Computed values

compound & case & functional & remark & sphere-projected s population difference for the same atom (defective minus defect-free) \\
\hline
amorphous gallium zinc oxide with an atomic Ga:Zn ratio of 1:5 & Ga atom (with a share of the trapped electrons; neighbours O at 1.87, 1.89 and 1.89 Å; nearest metal Zn at 2.41 Å; 1.49 Å from the defect) at an O vacancy with one H 2.3 Å away (charge -1; as H on metal; the missing O was bonded to 1 Ga and 3 Zn; the metals nearest to the vacant site are Zn at 1.3 Å, Ga at 1.5 Å, Zn at 2.0 Å, Zn at 2.4 Å and Zn at 3.5 Å) & r2SCAN meta-GGA & a learned potential made the glass; metals trap two of the electrons, and in HSE06 such forms are almost never as stable as charge +1 & 0.08 \\
amorphous Ga-Zn oxide (Ga:Zn = 2:1) & Ga atom (with a share of the trapped electrons; neighbours O at 1.90, 1.98, 2.03 and 2.18 Å; nearest metal Ga at 2.53 Å; 1.55 Å from the defect) at an O vacancy with one H 2.6 Å away (charge -1; as H on metal; the missing O was bonded to 3 Ga; the metals nearest to the vacant site are Ga at 1.4 Å, Ga at 1.6 Å, Ga at 2.2 Å, Ga at 3.4 Å and Zn at 3.4 Å) & r2SCAN meta-GGA & a learned potential made the glass; metals trap two of the electrons & 0.09 \\
a-InGaZnO4 & Zn atom (with a share of the trapped electrons; neighbours O at 1.99, 2.00 and 2.02 Å; nearest metal Ga at 2.44 Å; 1.86 Å from the defect) at an O vacancy with one H 3.4 Å away (charge -1; as H on metal; the missing O was bonded to 3 In and 1 Ga; the metals nearest to the vacant site are Ga at 1.5 Å, Zn at 1.9 Å, Ga at 2.2 Å, Zn at 3.2 Å and Ga at 3.3 Å) & r2SCAN meta-GGA & a learned potential made the glass; metals trap two of the electrons, and in HSE06 such forms are almost never as stable as charge +1 & 0.08 \\